DFT results

ordered Mg0.5Cd0.25Zn0.25Se in I-42m, no. 121, F-for-Se substitution / r²SCAN+rVV10 with HSE06 band edges / (+/-) charge transition level above the VBM: 2.15 eV / (+/-) charge transition level below the CBM: 0.56 eV
TiNbC2 in R-3m, no. 166, (10-11) face, a half-occupied layer of Nb termination above C / r2SCAN / workfunction: 2.54 eV
TeO3 (tellurium trioxide) in Pnna, no. 52, (001) face, a half-occupied layer of O termination above Te, from the bulk band edges / r2SCAN / electron affinity χ: 7.94 eV
MgVO3 in Cmcm, (111) surface, ending in O over O and MgV, from the bulk band edges / r²SCAN+U / valence band maximum below the vacuum level: 5.11 eV
CoSb2O6 (cobalt antimonate) in P4_2/mnm, no. 136, neutral O-site vacancy, site 8j at 0.3 0.3 0.33, O-rich / r²SCAN+U / change in total magnetization: 0.0 μ_B
PtSnTe in Pca2_1, no. 29, Sb-for-Te substitution / r²SCAN with HSE06 band edges / acceptor ionization energy (0/-): 0.00 eV / (0/-) charge transition level below the CBM: 0.16 eV
K2Ag4S3 in C2/m, no. 12, Ag-site vacancy, site 4i at 0.49 0 0.62 / HSE06 / acceptor ionization energy (0/-): 0.03 eV / (0/-) charge transition level below the CBM: 0.85 eV
GdPtP in P-6m2, (10-10) surface, ending in P over Gd and, on the other side, ending in Pt over Gd / r2SCAN / γ_avg: 1.72 J m⁻² / isotropic part of the mean tensile surface stress: 2.5 N/m
monoclinic hafnium oxide, defect pair of a W-for-Hf substitution and a Sr-for-Hf substitution / HSE06 / association energy for EF = Ev + Eg/2 (positive if bound): 1.21 eV
ZrSiS (zirconium silicon sulfide) in P4/nmm, no. 129, (001) face, S termination above Zr / r2SCAN / workfunction: 4.78 eV
LaMg3Bi3 in R-3, La on Mg's site, in the growth that favours it most / r²SCAN+rVV10 with HSE06 band edges / charge-state +1 formation energy (EF at the VB maximum): 1.32 eV / charge-state 0 formation energy (EF at the VB maximum): 2.02 eV / charge-state -1 formation energy (EF at the VB maximum): 3.18 eV
Y3SbTe2 in Immm, no. 71, (001) face, Te termination above Y / r²SCAN+rVV10 / mean in-plane tensile surface stress: 0.9 N/m
Ni0.254Pd0.746 in Fm-3m, no. 225, random mixed crystal / r2SCAN / mixing enthalpy: 7.6 meV per atom / interaction parameter of mixing Ω_mix: 0.040 eV per shared site / net spin magnetization: 0.49 Bohr magnetons per atom / mass density: 11.12 g/cm3 / departure of the cell volume from Vegard's law (positive if larger): 2.5 %
CdGaPS in R3m, no. 160, Si-for-Ga substitution / DD-RSH-CAM / (+/0) charge transition level above the VBM: 2.36 eV / donor ionization energy (+/0): 0.02 eV
inverse spinel nickel aluminate in P4_122, no. 91, (110) face, Al termination above 2 O / r²SCAN+U / specific surface energy: 1.49 J m⁻²
Cd2GeSiAs4 in I-4, As vacancy / r²SCAN+rVV10 with HSE06 band edges / (+/-) charge transition level above the VBM: 0.28 eV / (+/-) charge transition level below the CBM: 0.73 eV
CuTi2O2(PO4)2 in P21/c, (10-1) surface, ending in TiO2 over O / r2SCAN / specific surface energy: 1.08 J m⁻²
CsBF4 (cesium tetrafluoroborate) in Pnma, no. 62, F-site vacancy, site 4c at 0.4 0.25 0.84 / r²SCAN with HSE06 band edges / unpaired electron count at charge +1: 0.00 / unpaired electron count at charge 0: 1 / unpaired electron count at charge -1: 0.00
zincblende gallium phosphide, Cl interstitial migration, singly negative / r2SCAN (remark: not checked against measurements) / activation energy for 3D migration: 0.64 eV
BeZnSi2As4 in I-4, Be on Zn's site, in the growth that favours it most / r²SCAN with HSE06 band edges / charge-state 0 formation energy (EF at the VB maximum): -0.01 eV
BaMn2As2 (barium manganese arsenide) in I4/mmm, no. 139, (101) face, a half-occupied layer of Ba termination above Mn, from the bulk band edges / HSE06 / electron affinity χ: 1.70 eV
Si2(CN2)N2 in Aea2, Si vacancy / r²SCAN with HSE06 band edges / unpaired electron count at charge +2: 0.00 / unpaired electron count at charge +1: 1 / unpaired electron count at charge 0: 0.00 / unpaired electron count at charge -2: 0.00 / unpaired electron count at charge -3: 1 / unpaired electron count at charge -4: 0.00
InV0.5P0.5O4 in Cmcm, no. 63, random mixed crystal / r2SCAN / average V–O nearest-neighbor distance: 1.71 Å / average P–O nearest-neighbor distance: 1.55 Å
α-magnesium silver antimonide, O-for-Sb substitution, in the growth that favours it most / r²SCAN with HSE06 band edges / charge-state -1 formation energy (EF at the VB maximum): 2.54 eV
Y3CuAl3 in C2/m, no. 12, (010) face, Y3CuAl3 termination above Y3CuAl3 / r2SCAN / perpendicular relaxation of the outermost yttrium atoms away from the slab's central plane: -0.05 Å / perpendicular relaxation of the outermost copper atoms away from the slab's central plane: -0.25 Å
HgGa4As4Se in R3m, no. 160, neutral Ga-site vacancy, site 3a at 0 0 0.59, Ga-rich / r²SCAN+rVV10 (remark: ends as Se on Ga's site beside a vacancy of Se) / formation energy of the unrelaxed defect: 3.86 eV / change in total magnetization: 0.9 μ_B
α-silicon nitride, Be-for-Si substitution, site 6c at 0.09 0.83 0.29, in the growth that favours it most / r²SCAN with HSE06 band edges (remark: further charges may be stable) / midgap formation energy: 1.10 eV
low-pressure magnesium boron nitride, (11-20) face, Mg3BN3 termination above Mg3BN3 / r2SCAN / mean in-plane tensile surface stress: 0.0 N/m
ordered CuAlSe0.5S1.5 in C2, no. 5, (20-1) face, Cu termination above S, from the bulk band edges / r2SCAN / valence band maximum below the vacuum level: 5.36 eV
CuIn2PS2 in I-4m2, (100) surface, ending in CuIn2PS2 over CuIn2PS2, from the bulk band edges / HSE06 / electron affinity χ: 4.54 eV
CaCuP in P63/mmc, interstitial Cu / r²SCAN with HSE06 band edges / (+/0) charge transition level above the VBM: 0.38 eV / donor ionization energy (+/0): 0.03 eV
Na3AlS3 in P2_1/c, no. 14, (10-2) face, Na termination above Na / r2SCAN / calculated band gap energy at the crystal face: 3.67 eV